Crystal  Symmetry  Functional  Calculated minimum direct energy gap [eV]
Sr3SbI3  Pm-3m, no. 221  hybrid DFT (HSE06)  1.93
SrHgO2  R-3, no. 148  hybrid DFT (HSE06)  3.80